## BiSb3Se4Te2 (Cm)
rVV10 results
remark: doubtful: the gap is so narrow that the bands may be inverted
hole mass (harmonic mean over directions): 0.154 m_e

## Cd$_{2}$MgSeTe$_{2}$ (No. 156)
revTPSS results
hole mass (harmonic mean over directions): 0.257 m_e

## MgHg$_{2}$SSe$_{2}$ (No. 36)
SCAN results
hole mass (harmonic mean over directions): 0.233 m_e

## Sc2InAlN4 (R-3m)
DFT-r2SCAN results
hole mass (harmonic mean over directions): 0.647 m_e

## YBi$_{3}$Se$_{4}$F$_{4}$ (No. 156)
HSE06+D3(BJ) results
hole mass (harmonic mean over directions): 1.010 m_e
shear modulus (Hill average): 22.99 GPa
Young's modulus (Hill average): 58.24 GPa
elastic constant C11: 127.2 GPa
elastic constant C12: 55.26 GPa
elastic constant C13: 24.32 GPa

## BeZn$_{2}$SeTe$_{2}$ (No. 156)
PBEsol+D3 results
hole mass (harmonic mean over directions): 0.242 m_e

## Ba$_{2}$CdO$_{3}$ (No. 71)
DFT-PBEsol results
remark: doubtful
hole mass (harmonic mean over directions): 0.952 m_e

## Ba3La4S9 (R3)
AM05 results
remark: doubtful
hole mass (harmonic mean over directions): 2.177 m_e

## RbAuICl (No. 160)
optPBE-vdW results
remark: doubtful: it relaxed to a cell whose proportions differ from the given one's by over 8%
hole mass (harmonic mean over directions): 1.733 m_e

## K$_{2}$PI$_{5}$ (No. 107)
r²SCAN+D3(BJ) results
hole mass (harmonic mean over directions): 1.172 m_e

## Ca$_{2}$C$_{4}$N$_{4}$SeS$_{3}$ (No. 1)
DFT-PBEsol results
remark: doubtful
hole mass (harmonic mean over directions): 1.325 m_e

## BVO4 (I41/amd)
mBJ results
hole mass (harmonic mean over directions): 2.164 m_e

## Au$_{2}$Ga$_{2}$S$_{3}$Se (No. 5)
DFT-r2SCAN results
hole mass (harmonic mean over directions): 0.844 m_e

## MgHgSn$_{2}$P$_{4}$ (No. 82)
HSEsol results
hole mass (harmonic mean over directions): 0.275 m_e

## Mg2Sn3S3Se2 (R-3m)
optB88-vdW results
remark: doubtful: the gap is so narrow that the bands may be inverted
hole mass (harmonic mean over directions): 0.185 m_e

## Be$_{5}$CdTe$_{6}$ (No. 157)
DFT (LDA) results
hole mass (harmonic mean over directions): 0.322 m_e